Calculated properties

| crystal | space group | case | theory | remark | result |
|---|---|---|---|---|---|
| Mg2Y | I41/amd | - | MEAM (force field) | - | polycrystalline shear modulus in the Voigt-Reuss-Hill approximation 17.59 GPa; Hill-averaged Young's modulus 46.15 GPa; single-crystal elastic constant C11 53.17 GPa; single-crystal elastic constant C12 36.08 GPa; single-crystal elastic constant C13 33.26 GPa; single-crystal elastic constant C33 56.68 GPa |
| Pd3Hf | Pm-3m, no. 221 | Ti incorporated on the Hf sublattice, sublattice concentration 1/8 | PBEsol+SOC | doubtful | M_tot per cell 0.803 μ_B; maximum local spin moment 0.557 μ_B |
| SrPt2ZnGe | I-4m2 | (100) surface, 10.8 Å film | r2SCAN+SOC | - | vacuum work function 3.86 eV |
| Sn2S3Se | P-1, no. 2 | sheet, 2L | HSE06+D3 | - | mean nearest-neighbour distance 2.581 Å; distance between the outermost atomic planes 9.515 Å; avg. interlayer spacing 6.302 Å |
| SnHgSe2 | R3m | sheet, 1 layer | HSE06 | - | calculated band gap E_g 0.89 eV |
| GeTe2 | I-42d | (110) surface, 20.5 Å film | PBEsol | - | surface energy per unit area 0.33 J m⁻² |
| ZrCu4Al8 | Immm | neutral Al vacancy (12-fold site), 26-atom cell, from the pure elements | HSE06 | doubtful: it includes the strain energy of another functional's geometry | E_form -0.03 eV |
| ZnHgS2(010) slab | Pmc21, no. 26 | 13.8 Å thin film | HSE06 | - | calculated E_g (direct) 1.966 eV |
| InCuBa3 | C2/m, no. 12 | neutral vacant Cu site, periodic cell with 30 atoms | r2SCAN | - | mean outward displacement of first-shell atoms from the defect site 0.112 Å; maximum atomic displacement in the host lattice 0.639 Å |
| NiAl5 | P-3m1 | (10-10) surface, 7.3 Å film | PBEsol | - | vacuum work function 4.27 eV |
| YZnNiGe2 | I-4m2 | (100) surface, 4.0 Å film | r2SCAN | - | mean nearest-neighbour distance 2.509 Å; extent of the slab's atomic coordinates along the surface normal 3.394 Å; minimum atomic pair distance r_min 2.353 Å |
| CdSnO2 | Pm | neutral Cd vacancy (site 3 of 3), 24-atom cell, from the pure elements | rev-vdW-DF2 | - | E_form 1.14 eV |